| compound | space group | measured | method | result |
|---|---|---|---|---|
| Zn$_3$Ga$_2$Al | P6$_3$/mmc | - | r²SCAN | crystallographic density D$_x$ 6.44 g cm⁻³; cohesive energy 2.20 eV/atom; density of states at the Fermi level 0.345 per eV per atom |
| Na6CdTe4 | P-42m | - | r²SCAN+rVV10 | crystallographic density D$_x$ 3.55 g cm⁻³; energy relative to competing phases 66 meV/atom; cohesive energy 2.59 eV/atom |
| KCuTe$_2$ | P4/nmm | - | LDA | crystallographic density D$_x$ 5.52 g cm⁻³; density of states at the Fermi level 0.43 per eV per atom |
| Cr$_2$SeS$_2$ | C2/m | - | r²SCAN+rVV10 | crystallographic density D$_x$ 4.48 g cm⁻³; energy relative to competing phases 42 meV/atom; cohesive energy 4.21 eV/atom |
| Cu$_3$MgS$_8$ | C2/m | - | r²SCAN | crystallographic density D$_x$ 3.81 g cm⁻³; energy relative to competing phases 46 meV/atom; cohesive energy 3.47 eV/atom; density of states at the Fermi level 0.42 per eV per atom |
| K$_3$VO$_4$ (potassium orthovanadate) | I$\bar{4}$2m | - | r²SCAN | crystallographic density D$_x$ 2.40 g cm⁻³; energy relative to competing phases 71 meV/atom; cohesive energy 4.62 eV/atom |
| K$_3$NaAu$_2$As$_2$ | C2/m | - | r²SCAN+rVV10 | crystallographic density D$_x$ 5.03 g cm⁻³; energy relative to competing phases 30 meV/atom; cohesive energy 2.77 eV/atom |
| Rb$_2$Pt | P6$_3$/mmc | - | r²SCAN+rVV10 | crystallographic density D$_x$ 6.28 g cm⁻³; energy relative to competing phases 148 meV/atom; cohesive energy 2.56 eV/atom |
| CdZnGe$_2$O$_6$ | Pbca | - | r²SCAN | crystallographic density D$_x$ 5.74 g cm⁻³; energy relative to competing phases 17 meV/atom; cohesive energy 4.43 eV/atom |
| K$_2$PdH$_5$ | P4/mmm | - | r²SCAN+rVV10 | crystallographic density D$_x$ 2.57 g cm⁻³; energy relative to competing phases 24 meV/atom; cohesive energy 2.54 eV/atom; density of states at the Fermi level 0.09 per eV per atom |
| Na$_5$AuSb$_2$ | R$\bar{3}$m | - | r²SCAN+rVV10 | crystallographic density D$_x$ 4.30 g cm⁻³; energy relative to competing phases 11 meV/atom; cohesive energy 2.41 eV/atom |
| AsSI (arsenic sulfoiodide) | Pna2$_1$ | - | r²SCAN+rVV10 | crystallographic density D$_x$ 4.44 g cm⁻³; energy relative to competing phases -15 meV/atom; cohesive energy 2.73 eV/atom |
| W$_2$Si | I4/mcm | - | r²SCAN | crystallographic density D$_x$ 15.20 g cm⁻³; cohesive energy 7.00 eV/atom; density of states at the Fermi level 0.537 per eV per atom |
| monoclinic indium germanate | - | - | r²SCAN | crystallographic density D$_x$ 5.66 g cm⁻³; energy relative to competing phases -4 meV/atom; cohesive energy 4.79 eV/atom |
| ThSe$_2$Cl$_2$ | P$\bar{1}$ | - | r²SCAN+rVV10 | crystallographic density D$_x$ 5.06 g cm⁻³; cohesive energy 4.76 eV/atom |
| AuCu3-type YTl3 | Pm-3m | - | r²SCAN | crystallographic density D$_x$ 11.01 g cm⁻³; energy relative to competing phases -22 meV/atom; cohesive energy 2.89 eV/atom; density of states at the Fermi level 0.49 per eV per atom |
| YRuSi3 | I4mm | - | r²SCAN | crystallographic density D$_x$ 5.38 g cm⁻³; energy relative to competing phases 34 meV/atom; cohesive energy 5.58 eV/atom; density of states at the Fermi level 0.36 per eV per atom |
| PbLa$_3$BiO$_4$(SO$_4$)S$_2$ | Cc | - | r²SCAN | crystallographic density D$_x$ 6.00 g cm⁻³; cohesive energy 5.44 eV/atom |
| Tl2SeO3 | C2/m | - | r²SCAN+rVV10 | crystallographic density D$_x$ 7.58 g cm⁻³; cohesive energy 3.57 eV/atom |
| Na$_4$O(NO$_2$)$_2$ | Fmmm | - | r²SCAN+rVV10 | crystallographic density D$_x$ 2.24 g cm⁻³; energy relative to competing phases 72 meV/atom; cohesive energy 3.63 eV/atom |
| OsBe$_3$ | I4/mmm | - | r²SCAN | crystallographic density D$_x$ 9.54 g cm⁻³; cohesive energy 5.20 eV/atom |
| PbZrCl$_2$ | P$\bar{3}$m1 | - | r²SCAN+rVV10 | crystallographic density D$_x$ 6.11 g cm⁻³; energy relative to competing phases 45 meV/atom; cohesive energy 4.41 eV/atom; density of states at the Fermi level 0.11 per eV per atom |
| SrBr$_2$·H$_2$O | Pnma | - | r²SCAN+rVV10 | crystallographic density D$_x$ 3.97 g cm⁻³; energy relative to competing phases -15 meV/atom; cohesive energy 3.86 eV/atom |
| BaH$_2$ (barium hydride) | P4$_2$/mnm | BaH2 (Pnma): density 4.2 g/cm³ (273 K) | r²SCAN+rVV10 | crystallographic density D$_x$ 3.12 g cm⁻³; energy relative to competing phases 206 meV/atom; cohesive energy 2.75 eV/atom |
| TlRaLaF$_6$ | I4mm | - | r²SCAN | crystallographic density D$_x$ 6.34 g cm⁻³; energy relative to competing phases 82 meV/atom; cohesive energy 5.11 eV/atom |
| SrAs | P6$_3$/mmc | - | r²SCAN+rVV10 | crystallographic density D$_x$ 4.42 g cm⁻³; energy relative to competing phases 18 meV/atom; cohesive energy 3.78 eV/atom |
| CdZrTeO$_6$ | P312 | - | r²SCAN | crystallographic density D$_x$ 5.98 g cm⁻³; cohesive energy 4.88 eV/atom |
| CsHgScI$_6$ | I$\bar{4}$ | - | r²SCAN+rVV10 | crystallographic density D$_x$ 4.93 g cm⁻³; energy relative to competing phases 133 meV/atom; cohesive energy 2.64 eV/atom |
| Pt4Al5Si3 | P-42m | - | GGA-PBEsol | crystallographic density D$_x$ 8.41 g cm⁻³; density of states at the Fermi level 0.35 per eV per atom |
| CsYZnTe$_3$ | Cmcm | density 5.229 g/cm³ (orthorhombic, 153 K, calculated from X-ray cell) | r²SCAN+rVV10 | crystallographic density D$_x$ 5.21 g cm⁻³; energy relative to competing phases -20 meV/atom; cohesive energy 3.70 eV/atom |
| PbThTe | I4/mmm | - | r²SCAN+rVV10 | crystallographic density D$_x$ 10.34 g cm⁻³; energy relative to competing phases -93 meV/atom; cohesive energy 5.03 eV/atom; density of states at the Fermi level 0.25 per eV per atom |
| KGeAs | R3m | - | r²SCAN+rVV10 | crystallographic density D$_x$ 3.84 g cm⁻³; energy relative to competing phases 26 meV/atom; cohesive energy 3.08 eV/atom |